Simulation summary

Crystal, Space group, Case, Theory, Remark, Result
gaseous SbCl2(OEt)⁻, -, "doublet, anion of: dichloro(ethoxo)antimony", ωB97X-D3(BJ), -, Sb(center)–Cl(ligand) distance 2.595 Å; distance between the antimony and oxygen atoms 1.964 Å; ∠Cl–Sb–Cl 163 deg; Cl–Sb–O valence angle 88 deg
gas-phase dissociation SiHMe⁻ → SiH⁻ + CH3, -, -, ωB97M-V//ωB97X-D3(BJ), not checked against measurements, dissociation energy D_0 2.67 eV
"In-Ga-Zn oxide (amorphous, 4:2:3 metal atomic ratio)", -, "In atom (bonded to 4 O; to 5 O without the defect; 3.93 Å from the defect) at interstitial H (charge -1; as H on metal; nearest metals Zn at 1.7 Å, In at 2.0 Å, Zn at 2.4 Å, Ga at 3.2 Å and In at 3.2 Å)", HSE06 on r2SCAN geometries, "such values missed their lab check, which had only other elements; a learned potential made the glass; usually not the lowest form at this charge", ¹¹⁵In C_Q 216 MHz
aqueous Si–Ge oxidation reaction between H2O2 and the SiH2(GeH3)–GeH3 molecular cluster model of SiGe, -, "3 extra explicit H2O, [etchant] = 1 M, one-step oxidation, not the lowest path found", r2SCAN-D4/SMD//B3LYP-D4, this method missed its lab check; ωB97M-V's barriers for Ge and SiGe are far above those from measured etch rates, Gibbs free energy barrier at 25 °C (largest rise from the reactants or any preceding minimum) 92.7 kJ/mol
N on O's site in amorphous In-Zn oxide (In:Zn = 1:5), -, -, DFT-r2SCAN, "a learned potential made the glass; not checked against measurements, and a related check on crystals missed; a single hole may be bound too weakly", "transition energy E(+1/0), standard deviation over sites 0.30 eV; transition energy E(0/-1), standard deviation over sites 0.10 eV; standard deviation over sites of the (+1/0) transition level above the valence band maximum 0.33 eV; standard deviation over sites of the (0/-1) transition level above the valence band maximum 0.11 eV"
amorphous Al2O3 surface with an OH density of 7.2 nm⁻², -, "reaction RuCp2 → Ru(C5H5)* + C5H5* (RuCp2 = bis(cyclopentadienyl)ruthenium), 1.11 nm² supercell", rev-vdW-DF2//r2SCAN+rVV10, not checked against measurements; one patch of a glass that a learned potential made; the slab has a lower form, "energy of the adsorbed products relative to the separated reactants, with surface annealing 2.02 eV"
tetragonal (P42/nmc) ZrO2 with N on 3.12% of the anion sites and H on 3.12% of the anion sites, -, "stress-free, Zr32O60N2H2 cell", r2SCAN+rVV10, not checked against measurements, shortest pseudocubic lattice parameter 5.078 Å; middle pseudocubic lattice parameter 5.085 Å; long-axis lattice parameter of the pseudocubic cell 5.183 Å
the reaction CCHO* → CCO* + H* on Ru(10-15), -, -, rev-vdW-DF2, not checked against measurements, "reaction energy E_rxn, non-interacting separate adsorbates 0.09 eV"
single gas-phase pair of neutral Be and Cd atoms, -, "lowest electronic state found, relative to the separated-atom limit", scalar-relativistic LDA, not checked against measurements, energy relative to the separated atoms at R = 0.9 Å 58.66 eV; energy relative to the separated atoms at R = 1 Å 37.78 eV; energy relative to the separated atoms at R = 1.1 Å 25.12 eV; energy relative to the separated atoms at R = 1.2 Å 17.13 eV; energy relative to the separated atoms at R = 1.3 Å 11.88 eV; energy relative to the separated atoms at R = 1.4 Å 8.308 eV
Si, Fd-3m, "recoiling Si atom, bonded to 4 Si, 144-atom cell at 0 K, kicked along [-1 0.03 0.54], 40° from pointing at a bonded neighbour, on a line that passes 1.1 Å from the Si atom 3.7 Å ahead, one trajectory after a recoil of 24.8 eV", r2SCAN molecular dynamics, -, time of maximum E_pot 96.3 fs; recoil atom displacement at peak potential energy 2.98 Å; Si–Si distance of closest approach in the simulation cell 1.67 Å
4H-SiC, P63mc, "interstitial Fe, net spin 2 μB at charge +2 and 3 μB at charge +1, in a metastable form at charge +2", DD-r2SCAN, a lower electronic state was found, configuration-coordinate difference ΔQ between the q = +2 and q = +1 equilibrium geometries 1.03 amu^½ Å; largest shift in atomic position between the relaxed +2 and +1 charge states 0.09 Å
wurtzite ZnO, P63mc, "Li on Zn's site next to a vacancy of O, charge +1, atom: Zn with 3 O at 1.89 to 1.90 Å, 2.4 Å from the defect", PBEsol ΔSCF on r2SCAN geometries, "such values missed their lab check, which had only other elements", change in zinc 2p binding energy from its perfect-crystal value 1.28 eV
the gas-phase reaction Rh(CH2CHCHCH2)Cp → RhCp + CH2CHCHCH2, -, -, a collision-limit estimate on PBE0-D3(BJ) with Lindemann falloff, not checked against measurements; the products need a change of spin, "log10 of the upper-bound rate coefficient in s⁻¹ (300 °C, 100 Pa N2 buffer gas) -9.2"
intermediate in the aqueous cleavage of the Si-Si bond of SiH2(OH)-SiH3 (a cluster model of silicon) by water, -, "3 further explicit waters, in pure water, direct path with no adduct; at this point: with the bond broken and a new group on the center", ωB97M-V/SMD//B3LYP-D4, -, IAO atomic charge at the Si centre 1.37 e; IAO charge on the leaving Si -0.19 e
gas-phase protolytic ligand exchange between TaF5 and (CH3)3CNH2 forming Ta((CH3)3CNH)F4 and HF, -, -, r2SCAN-D4//ωB97X-D3(BJ), the same calculation in ωB97M-V missed its lab check on activation energies; the saddle lies below the separated products, enthalpy of the singlet transition state relative to the separated reactants at 298 K 42.1 kJ/mol
"SrTiO3 (perovskite, 8 f.u.) with 1 Al-for-Ti and 1 Nb-for-Ti substitutions", -, "most stable configuration found, stress-free, Pm symmetry, pseudocubic setting (a ≤ b ≤ c)", r2SCAN+rVV10, "not checked against measurements; the cell is polar, so this may be a frozen ferroelectric's response; omits the quantum motion that keeps real SrTiO3 non-polar; includes local shifts around the defects", ionic contribution to the polarization based on formal charges 4.9 μC/cm2
reactant-complex minimum on the gas-phase potential energy surface for the oxidative addition IrH(CO)3 + NH3 → IrH2(NH2)(CO)3, -, spin multiplicity 1, PBE0-D3(BJ)//ωB97X-D3(BJ), not checked against measurements, "H_rel (298 K, separated reactants as zero) -42.3 kJ/mol"
glassy In2O3, -, "O atom (bonded to 4 In; 3.11 Å from the defect) at an O vacancy (charge +2; the missing O was bonded to 3 In; nearest metals In at 2.1 Å, In at 2.1 Å, In at 2.3 Å, In at 3.5 Å and In at 3.6 Å)", DFT-r2SCAN, "not checked against measurements; a learned potential made the glass; includes a lasting rearrangement of the glass; without the cell's charged background, about 0.2 eV higher per unit of positive charge; with the core hole its sign may differ", "O 1s binding energy shift without final-state effects, relative to the O average in the defect-free film 0.87 eV; initial-state O 1s core-level shift (CLS) from the same atom's binding energy in the pristine structure 0.08 eV"
single Mo adatom on Cu(111) with Ir in a quarter of its top layer, -, -, r2SCAN+rVV10, "the adatom is metastable, as it's lower once it enters or rearranges the surface; the added element's arrangement is assumed", energy change when the adatom swaps with a surface atom -1.230 eV
reaction Hf(CH3NCH2)(N(CH3)2)* → Hf(N(CH3)2)* + CH3NCH2* on Si-terminated HfSi(210) (axes b < c < a), -, -, optB88-vdW//rev-vdW-DF2, the same calculation in rev-vdW-DF2 missed its lab check, Ea from the adsorbed reactant 1.68 eV
splitting of chemisorbed SiH3I into adsorbed SiH3 and an iodine adatom on Si-terminated Mo3Si(110), -, -, harmonic transition-state theory on r2SCAN+rVV10//rev-vdW-DF2, the same calculation in rev-vdW-DF2 missed its lab check on barriers; it probably has a faster way to split, "log10(kf/s⁻¹) at 200 °C 12.0; log10(kf/s⁻¹) at 300 °C 12.1; log10(kf/s⁻¹) at 400 °C 12.2; log10 of the backward rate constant in site⁻¹ s⁻¹ at 300 °C and unit coverages 9.5; log10 γ at 300 °C, γ = reaction probability per gas-surface collision 0.0"
otherwise H-passivated Si(110) surface, -, "reaction Si2H6(g) → Si2H5* + H* (dissociative adsorption) at two bonded surface atoms (bare Ge and bare Ge), 1.25 nm² surface cell", r2SCAN+rVV10, this method missed its lab check on barriers, "activation energy from the adsorbed state 0.61 eV; TS energy vs. separated reactants 0.19 eV; reverse activation energy 2.01 eV; ΔE‡_overall, largest rise from any state to a subsequent one 0.61 eV"
free-standing (110) slab of polar orthorhombic (Pca21) Hf0.5Zr0.5O2 with 8 cation layers, -, "polarization along c, alternating Hf and Zr planes, 1 O per 37 Å² cell on each surface replaced by 2 F each", r2SCAN+rVV10, not checked against measurements, surface stress along the 5.06 Å cell edge (tensile positive) -1.45 N/m; surface stress in the in-plane direction orthogonal to the 5.06 Å edge of the surface cell (positive values tensile) 1.20 N/m; abs. shear surface stress (along the 5.06 Å cell axis) 0.01 N/m
"bare NiSi(010), in the setting Pnma, whose b is the shortest axis", -, "surface Ni atom (bonded to 4 Si, and to Cl and Mo of the adsorbate; 0.4 Å above the adsorbate-free surface's top heavy atom) beside intact adsorbed MoO2Cl2, coverage 0.89 per nm²", RPBE ΔSCF on r2SCAN+rVV10 geometries, "its lab check passed, but had no case like this; the thin slab distorts; the surface is metastable, as it has a lower form; its calibration, in a metal, may not carry over", Fermi-referenced Ni 2p3/2 XPS binding energy calibrated to a single measured peak 852.87 eV
CH3CH* + O* → CH2CH* + OH* on Rh(111), -, -, RPBE//rev-vdW-DF2, -, activation energy Ea (reference: reactants adsorbed separately) 1.52 eV
gas-phase reaction GaMe2(SiH3) → GaMe(SiH3) + Me, -, -, CCSD(T)//PBE0-D3(BJ), not checked against measurements, reaction enthalpy for bond cleavage at 298 K 309.3 kJ/mol
L10 CuAu, P4/mmm, r2SCAN structure, DFT-PBEsol, the lattice has imaginary phonons at 295 K in one or more functionals, ballistic conductance per unit area across the (001) plane 0.879 ×10¹⁵ S/m²; ballistic conductance per unit area across the (100) plane 0.983 ×10¹⁵ S/m²; ballistic conductance per unit area across the (110) plane 0.927 ×10¹⁵ S/m²; ballistic conductance per unit area across the (101) plane 0.904 ×10¹⁵ S/m²; ballistic conductance per unit area across the (111) plane 0.950 ×10¹⁵ S/m²
a free-standing (111) film of 5 cation layers cut from polar orthorhombic (Pca21) ZrO2, -, "polar axis c, with 2 × (F⁻ added on the positive face and O replaced by F on the negative face) per 46 Å² cell", PBEsol on r2SCAN+rVV10 geometries, not checked against measurements, bulk energy of the parent phase with respect to monoclinic P21/c bulk 52.3 meV per cation; ΔE_vac (P+ surface minus P− surface) 0.01 eV
gaseous BI2, -, name: boron diiodide, ωB97M-V//ωB97X-D3(BJ), -, energy of the relaxed cation relative to the cation at the neutral geometry -1.12 eV; anion energy change on optimisation from the neutral molecule's geometry -0.85 eV
Mo(110) whose terrace holds 8.0 F atoms per nm², -, "etch step *MoOF2 + *F → MoOF3(g) (the Mo is an adatom, and takes F from the terrace), 1.12 nm² surface cell", r2SCAN+rVV10, not checked against measurements; a structure isn't fully relaxed, "energy of reaction to the adsorbed products, desorption energy not included 0.29 eV; E_rxn to the adsorbed product (lowest-energy configuration found) -0.11 eV"
organosilicate glass (SiCOH) with one methyl group to each Si (modelled as Si22C22O33H66), -, "one H2O molecule, at one cell's bottleneck, centred 1.9 Å from the nearest atom of the undisturbed glass, closest contact H to H 1.97 Å", r2SCAN on r2SCAN+rVV10 geometries, not checked against measurements; the glass is a bond-switching model; a lower path may be missing, "activation energy for permeation, from the gas phase to the top of the easiest path through the glass -0.08 eV; percolation barrier for diffusion through the glass, measured from the deepest site 0.34 eV"
single gas-phase pair of neutral He and Ge atoms, -, "lowest electronic state found, relative to the separated-atom limit", scalar-relativistic CCSD(T), not checked against measurements, energy relative to the separated atoms at R = 0.07 Å 7811.9 eV; energy relative to the separated atoms at R = 0.1 Å 4582.5 eV; energy relative to the separated atoms at R = 0.125 Å 3201.3 eV; energy relative to the separated atoms at R = 0.15 Å 2336.0 eV; energy relative to the separated atoms at R = 0.2 Å 1339.8 eV; energy relative to the separated atoms at R = 0.25 Å 823.5 eV